rev-vdW-DF2 run on atomic Sc adsorbed on Al/Sc-terminated Al3Sc(111) precovered with 12.1 N per nm², 1.16 nm² of surface per periodic cell (remark: the surface itself rearranges; the layer rearranges into a higher form than its reference, and a lower one may exist; the layer has a lower arrangement that the search missed; may include a further rebuilding of the surface) finished: shortest bond between an Sc atom of the adsorbate and an Sc atom of the surface = 2.77 Å, nearest-neighbour Sc_ads–Al_surf distance = 3.33 Å